formula & space group & functional & result \\
\hline
ordered Mg$_{0.25}$Hg$_{0.25}$Zn$_{0.5}$Te & I$\bar{4}$ & DFT-r2SCAN & hole effective mass (harmonic mean over directions) 0.234 m0 \\
Zr$_3$STe$_3$Se$_2$ & P1 & rVV10 & enthalpy of formation -1.13 eV atom⁻¹ \\